Computed values

With DFT-r2SCAN, we obtain for MgCdNb2S7 (C2) (remark: doubtful: the cell and its end members may not have kept one structure) a mixing energy relative to Mg₂Nb₂S₇ and Cd₂Nb₂S₇ in the C2/m structure of 3.590 meV atom⁻¹.